Computed values

Hf$_2$RuSi$_2$ (hafnium ruthenium silicide) (space group C2/m), Mn-on-Ru substitution, substitution level 1/6
functional: HSE12s
electronic DOS in a window of about ±0.4 eV centered on the Fermi energy: 0.318 states/eV per atom

Ir$_3$In$_7$ intermetallic (space group Im$\bar{3}$m), neutral Ir-on-In antisite defect (7-fold site), 40-atom simulation cell
functional: r2SCAN+rVV10
remark: doubtful: the moment doesn't fit the electron count, so bands are partly filled on this k-mesh
calculated HOMO-LUMO gap: 0.000 eV

HfTe (space group P-6m2), (11-20) surface, 11.1 Å film
functional: PBEsol
electron work function: 3.6 eV

ordered Mg$_{0.25}$Zn$_{0.75}$O (space group P2$_1$/m)
functional: r2SCAN
minimum nearest-neighbour distance: 2.101 Å

Po1 S3 Sr4 (space group Pm$\bar{3}$m)
functional: PBEsol
mean electronic dielectric constant ε$_∞$: 5.427
directionally averaged long-wavelength refractive index: 2.330
extraordinary minus ordinary refractive index: 0.000

B-tantala
functional: r2SCAN
calculated largest energy gap near the Fermi level: 3.605 eV
calculated HOMO-LUMO gap: 3.605 eV
experiment: Ta2O5 (phase not stated): band gap 3.9 eV

IrB$_3$ (iridium boride) (space group P6$_3$/mmc), neutral vacant Ir site, Ir-rich environment, 32 atoms per supercell
functional: LDA
remark: doubtful: it includes the strain energy of another functional's geometry
formation energy E$_f$: 1.1 eV

SrHfO3 (space group R-3), neutral Sr vacancy, 30-atom cell
functional: PBE0
calculated largest energy gap near the Fermi level: 5.075 eV
calculated HOMO-LUMO gap: 0.000 eV
M$_{tot}$ per cell: 2 μ_B
largest local spin magnetic moment μ$_{spin}$: 0.329 μ_B
experiment: undoped SrHfO3 (cubic perovskite, Pm-3m): band gap 6.1 eV

Ruddlesden-Popper barium orthostannate (space group I4/mmm), Mo-on-Sn substitution, substitution level 1/5
functional: PBEsol+U
M$_{tot}$ per cell: 2.001 μ_B
largest local spin magnetic moment μ$_{spin}$: 1.798 μ_B

MoNiB2 (space group P21/m), neutral C interstitial, 32-atom cell
functional: LDA
electronic DOS in a window of about ±0.4 eV centered on the Fermi energy: 0.338 states/eV per atom

TiCu$_3$ intermetallic (space group P6$_3$/mmc), (0001) face, film 8.3 angstroms in thickness
functional: PBEsol
calculated band gap: 0.0 eV

F3 H3 In1 N1 (space group Aem2)
functional: LDA
remark: doubtful: it includes the strain energy of another functional's geometry
formation energy per atom: -1.7 eV per atom